DFT results

adsorbate-free CoSi2(111) cut to expose an intact Si-Co-Si sandwich layer, O atom (in O3Ru; bonded to Ru, and to Si and Co of the surface) of reacted RuO4 (split into O3Ru (on Co and Si) and O (on Co and Si)), coverage = 0.91/nm2 by PBEsol ΔSCF on r2SCAN+rVV10 geometries (remark: not checked against measurements; other products may be lower) => O 1s BE shift (after adding the work function of the surface without adsorbates, reference: O attached to Ru in RuO4 vapor) -3.56 eV
subsurface interstitial O under the Si-terminated MnP-type RhSi(011) surface, lattice axes b < a < c, O coverage 5.1 nm⁻² (4 atoms per cell), most weakly bound adatom in its most stable site between 2.15 and 4.3 Å deep, other adatoms remaining on the surface by rev-vdW-DF2 (remark: a host atom moved far off its site) => lowest of the three vibrational frequencies of O (host atoms fixed) 307 cm-1, wavenumber ν̃ of the second highest of three localised oxygen vibrations in a static lattice 386 cm-1, highest of the three vibrational frequencies of O (host atoms fixed) 527 cm-1
glassy HfF4, reaction Hf(Me2amd)2* + 2 F* → Hf vacancy + HfF2(Me2amd)2(g) (Me2amd = N,N'-dimethylacetamidinate) at a top Hf atom (originally bonded to 6 F), 1.39 nm² surface cell by r2SCAN+rVV10 (remark: not checked against measurements; a state may be metastable; one site of one small amorphous model) => energy to desorb the etch product 3.55 eV
Ruddlesden-Popper Sr5Ti4O13 with 2 La and 2 Na substituting for Sr per 2 formula units, lowest arrangement found, stress-free, space group Cc, the ideal Ruddlesden-Popper cell's axes a ≤ b, single domain at 0 K and fixed strain by DFT-PBEsol (remark: the same calculation in r2SCAN+rVV10 missed its lab check; the cell is polar, so this may be a frozen ferroelectric's response; its symmetry isn't settled) => lowest principal static dielectric constant 26.1, intermediate principal value of the static permittivity tensor 143, largest principal static dielectric constant 178
PH3 adsorbed on fluorinated α-Al2O3(0001) with 5.1 terminal F and 5.1 bridging F per nm², adsorbed as the whole molecule, 0.73 per square nanometre by r2SCAN+rVV10 => Q_Bader(adsorbate), net 0.08 e, adsorption-induced vacuum level shift -1.06 eV
amorphous indium-gallium oxide (3:1 In:Ga), O atom (neighbours In at 2.06 Å (which has 6 O), In at 2.06 Å (5 O), In at 2.17 Å (6 O)), quenched, defect-free, sample ID 8 by r2SCAN ΔSCF (remark: not checked against measurements; a learned potential made the glass) => oxygen 1s core-level binding energy minus its mean value in the film without defects -0.55 eV
hafnon (hafnium(IV) silicate), oxygen-site vacancy neighboring fluorine replacing oxygen (VO–FO), charge -2, spin 1/2, about Cs symmetry, nucleus: O with 1 Si at 1.64 Å and 2 Hf at 2.05 to 2.32 Å, 2.32 Å from the atom with the most spin, mean of 2 alike by r2SCAN on HSE06 geometries => ¹⁷O quadrupole coupling constant -3.21 MHz, N↑ − N↓ in the atom's Voronoi cell 0.025 electrons
acid ionization [Sn(H3SiO4)(OH)3(H2O)2](aq) ⇌ H⁺(aq) + [Sn(H3SiO4)(OH)4(H2O)]⁻(aq), ligand, in any protonation state: silicate by ωB97M-V/C-PCM//B3LYP-D4 with no outer waters and a literature proton hydration energy (remark: the same calculation in ωB97M-V/SMD missed its lab check) => negative base-10 logarithm of the acid dissociation constant at 25 °C 2.4